Computed values

HISS run on Ba3Al2GeSi [Imm2] finished: calculated bandgap = 0.0 eV
HISS run on CsScMnBr6 [P312], (11-20) surface, film thickness 3.4 Å finished: calculated bandgap = 4.7 eV